Computed values

[r2SCAN] Al₃As₃Ca₂S₂ [Pmn2₁]: heat of formation = -1.30 eV per atom
[r2SCAN] Cl₂Hg₃S₂ [C222]: density ρ = 6.22 g cm⁻³, energy above the lowest-energy combination of other phases = 27 meV/atom, cohesive energy of the solid = 1.93 eV per atom [measured: Cl2Hg3S2 (I213): density 6.8 g/cm³ (single crystal)]
[PBE] C15 Fe₂Zr: density ρ = 7.76 g cm⁻³, energy above the lowest-energy combination of other phases = -105 meV/atom, cohesive energy of the solid = 5.64 eV per atom, DOS at the Fermi level = 0.71 per eV per atom [measured: density 7.69 g/cm³]
[r2SCAN] ordered Sc₀.₂₅Al₀.₇₅N [Pm]: volume per atom = 11.3 Å³ per atom
[r2SCAN] B₂MgO₆Pb₂ [R3̄m]: r2SCAN high-frequency relative permittivity = 4.81
[r²SCAN+rVV10] Br₆MgTi [R3̄]: density ρ = 4.33 g cm⁻³, cohesive energy of the solid = 3.35 eV per atom
[HSE06] AgBr₆MgRh [Fdd2]: calculated energy band gap = 2.40 eV
[r2SCAN] In₂P₃RbZn [P3m1]: density ρ = 4.39 g cm⁻³, energy above the lowest-energy combination of other phases = 5 meV/atom, cohesive energy of the solid = 2.90 eV per atom